First-principles data

Formula  Space group  Case  measured  Theory  Remark  Theoretical band gap E_g [eV]
Sn2SSe3  #164  at p = 1 GPa  -  LDA  doubtful: the k-points may have missed a band edge, or a crossing of bands  0.5
ferroelectric LiTaO3  #161  +2.4% equibiaxial strain in (0001), other strain components zero  unstrained LiTaO3 (R3c): band gap = 4.7 eV  PBEsol  -  3.7